DFT results

When famatinite-type Cu3AsSe4 (+0.8% uniaxial strain along [001]) is calculated with PBEsol, the mean atomic volume is 21.0 A^3/atom.
We ran N12 on SnCd3Se2Te2 (R3m) and found that its electronic DOS in a window of about ±0.2 eV centered on the Fermi energy is 0.167 states/eV per atom.
We ran MACE-MPA-0 (machine-learned potential) on Ga1 Rh1 V2 (No. 123) (remark: doubtful: the cell is unstable against strain in DFT) and found that its c44 is 99.56 GPa and its Poisson's ratio ν_H in the Hill approximation is 0.395.
We ran PBEsol on Ge1 Rh3 Y2 (No. 166) and found that its electronic DOS in a window of about ±0.4 eV centered on the Fermi energy is 0.530 states/eV per atom.
When Ni2 Si2 Ti1 (No. 139) is calculated with r2SCAN, the formation energy is -0.65 eV atom⁻¹.
When Ag1 S3 Sr1 Y1 (No. 63) is calculated with r2SCAN, the CBM effective mass is 0.74 mₑ.
When Nb5 Ta4 (No. 164) is calculated with TM, the electronic DOS in a window of about ±0.2 eV centered on the Fermi energy is 1.418 states/eV per atom.
When Ba1 Br4 I4 Sr3 (No. 6) is calculated with PBEsol, the bulk modulus B_0 is 31 GPa.
When Be1 Ca1 P2 Sr1 (No. 36) is calculated with HSE06, the calculated E_g^dir is 1.776 eV.
When Ta4Cr3RuN4 (I4mm) is calculated with PBEsol, the modulus of rigidity (Hill average) is 179.4 GPa, the VRH-averaged elastic modulus E is 454.7 GPa, the max. Γ phonon freq. (computed cell) is 626.1 cm⁻¹, the ΔE_mix vs. P4/nmm TaCrN and P4/nmm TaRuN is 5.439 meV atom⁻¹, the Poisson's ratio ν_H in the Hill approximation is 0.267 and the polycrystalline longitudinal elastic wave velocity v_l is 6.604 km/s.
When Pb1 Se5 Sn4 (No. 87) is calculated with r2SCAN, the formation energy is -0.46 eV atom⁻¹.
We ran r2SCAN on Ag2 B1 Ga1 Se4 (No. 82) and found that its mean atomic volume is 22.0 A^3/atom.